Simulation summary

Ag5Cu4 [R3]
functional: r2SCAN+SOC
remark: doubtful: it includes the strain energy of another functional's geometry
ΔE_f: 0.12 eV/atom

melilite-type Sr2CdGe2OS6
functional: hybrid DFT (HSE06)
ΔE_f: -1.35 eV/atom

GdCuGa3 [I4mm]
functional: hybrid DFT (HSE06)
remark: doubtful: it includes the strain energy of another functional's geometry
ΔE_f: -0.53 eV/atom

Mg2ZnHgTe4 [Pm]
functional: AM05
ΔE_f: -0.51 eV/atom

NpI3 [P6_3/m]
functional: DFT (r2SCAN)
remark: not the ground state
ΔE_f: -1.57 eV/atom
experimental value: NpI3 (Cmcm): formation enthalpy -120 kcal/mol (298 K)

Pt3Au2 [R-3m]
functional: DFT (r2SCAN)
ΔE_f: 0.03 eV/atom

MgScAu2 [Fm-3m]
functional: r2SCAN-L
remark: doubtful: it includes the strain energy of another functional's geometry
ΔE_f: -0.70 eV/atom

ScZr4In [Cmmm]
functional: DFT (LDA)
remark: doubtful: it includes the strain energy of another functional's geometry
ΔE_f: -0.17 eV/atom